First-principles data

Q: What does PBEsol give for NbTi$_4$N$_4$ (I4/m)?
A: The V/N is 10 Å3/atom.